Calculated properties

compound  symmetry  functional  result
Ag<sub>6</sub>Al<sub>3</sub>La<sub>2</sub>  #189  r²SCAN  colour CIELAB (L*) 82; colour CIELAB (a*) 5; colour CIELAB (b*) 5; colour CIELAB (C*) 7
Ca<sub>6</sub>F<sub>2</sub>IN<sub>3</sub>  #164  r²SCAN  theoretical least direct gap 2.22 eV; theoretical band gap with spin-orbit coupling 1.90 eV
Sc2ZrPt2  P4/mbm  r²SCAN  mean Bader basin volume (Sc) 11.0 Å³; mean Bader basin volume (Zr) 19.8 Å³; mean Bader basin volume (Pt) 28.4 Å³
CaCu2Ga5  Immm  r²SCAN  unscreened plasma energy of free electrons 5.66 eV; least unscreened plasma energy over polarisations 4.92 eV; lowest plasmon 13.81 eV; plasmonic quality −ε1/ε2 at 633 nm 0.26; sunlight absorbed by an opaque piece 31 %; daylight through a 10 nm film 12 %
MnNa<sub>4</sub>S<sub>8</sub>Sn<sub>3</sub>  #166  r²SCAN  sizes of spin moments (with spin-orbit coupling, Mn) 4.37 μB
CuPd<sub>5</sub>Y<sub>2</sub>  #55  r²SCAN  formation energy -0.81 eV per atom
Co<sub>4</sub>Ni<sub>15</sub>V  #123  r²SCAN  net magnetic moment 0.00 μB per atom
Au<sub>2</sub>IrZn<sub>8</sub>  #71  r²SCAN  plasma frequency 5.49 eV; rms Fermi velocity 8.23 ×10⁵ m/s; resistivity times mean free path 14.3 ×10⁻¹⁶ Ω m²; lowest plasma frequency 4.07 eV; highest plasma frequency 6.31 eV; resistivity times mean free path along best axis 11.3 ×10⁻¹⁶ Ω m²
C<sub>35</sub>H<sub>27</sub>N<sub>3</sub>O<sub>2</sub>  #5  r2SCAN+rVV10  hole mass (at 3° from a) 3.5 m_e; hole mass (along b) 10 m_e; hole mass (at 3° from the normal to the ab plane) 20 m_e
C<sub>10</sub>H<sub>10</sub>Br<sub>2</sub>O<sub>6</sub>  #9  r2SCAN+rVV10  mean Bader charge (C) 0.58 e; mean Bader charge (H) 0.14 e; mean Bader charge (O) -1.19 e; mean Bader charge (Br) -0.04 e
AlH<sub>2</sub>KMg<sub>3</sub>O<sub>12</sub>Si<sub>3</sub>  #1  r²SCAN  distance to the next valence band 0.00 eV
Li<sub>4</sub>MnO<sub>6</sub>Sb  #5  r2SCAN+U  mean electron effective mass 9.20 electron masses
HfVRh4Zn2  P4/mmm  r²SCAN  permittivity at 633 nm (ε1) 7.2; permittivity at 633 nm (ε2) 20
BaPd<sub>2</sub>Sc  #123  r²SCAN  mean Bader charge (Ba) 1.04 e; mean Bader charge (Sc) 1.62 e; mean Bader charge (Pd) -1.33 e
CoPtZn<sub>2</sub>  #225  r²SCAN  reflectance (450 nm) 59 %; reflectance (550 nm) 63 %; reflectance (633 nm) 70 %; reflectance (650 nm) 70 %
AsAuHgPd<sub>4</sub>  #123  r²SCAN  reflectance (450 nm) 54 %; reflectance (550 nm) 58 %; reflectance (633 nm) 61 %; reflectance (650 nm) 61 %